Simulation summary

Crystal; System; Theory; Remark; ¹⁴N isotropic hyperfine coupling constant [MHz]; Dipolar hyperfine coupling T of ¹⁴N (A∥ = A_iso + 2T) [MHz]; ¹⁴N NQCC [MHz]; η_EFG; Spin-up minus spin-down electron count in the atom's Voronoi cell [electrons]; Spin-up minus spin-down s occupation in the atom's PAW sphere [electrons]
AlN; complex of Zn incorporated on the Al sublattice and Zn incorporated on the Al sublattice (ZnAl–ZnAl), charge 0, spin 1, about Cs symmetry, nucleus: N with 3 Al at 1.85 to 1.89 Å and 1 Zn at 1.97 Å, 3.24 Å from the atom with the most spin, mean of 2 alike; HSE; sensitive to the k-mesh; 1.56; 1.66; 0.96; 0.46; 0.061; 0.002